How well do first-principles methods describe Ho3CuSiS7 (P63)?

### Lattice constant a
| source | value | notes |
|---|---|---|
| experiment | 9.81 Å | hexagonal |
| experiment | 9.814 Å | hexagonal |
| GGA-PBEsol | 9.764 Å | calculated |

### Lattice constant c
| source | value | notes |
|---|---|---|
| experiment | 5.66 Å | hexagonal |
| GGA-PBEsol | 5.586 Å | calculated |